{"compound": "CsPbIrH6 (cesium lead iridium hydride)", "space_group": "P3m1", "system": "keeping the RbPbIrH6 lattice", "method": "DD-RSH-CAM", "theoretical smallest direct gap [eV]": 3.966}
{"compound": "Mg7HgO8 (magnesium mercury oxide)", "space_group": "Pmmm", "method": "DD-r2SCANH", "theoretical smallest direct gap [eV]": 5.069}
{"compound": "GeN4SiZn2", "space_group": "I-4", "method": "HSE06", "theoretical smallest direct gap [eV]": 4.032}
{"compound": "SnGe3Si6", "space_group": "R3m", "system": "-1.2% biaxial strain in the (0001) plane", "method": "r2SCAN0", "theoretical smallest direct gap [eV]": 1.806, "energy relative to the unstrained cell [meV/atom]": 4.207, "mean in-plane stress, positive in tension [GPa]": -2.620}
{"compound": "BaMg5P4 (barium magnesium phosphide)", "space_group": "P-3m1", "method": "SG4", "theoretical smallest direct gap [eV]": 1.418}
{"compound": "GaAlN2 (gallium aluminum nitride)", "space_group": "I-42d", "system": "+2.4% biaxial strain parallel to (100)", "method": "DD-RSH-CAM", "theoretical smallest direct gap [eV]": 4.473}
{"compound": "HfSiO4", "space_group": "I-4m2", "method": "DD-PBE0", "theoretical smallest direct gap [eV]": 6.562}
{"compound": "SrC2 (strontium carbide)", "space_group": "C2/m", "method": "evGW0@PBEsol", "theoretical smallest direct gap [eV]": 4.711}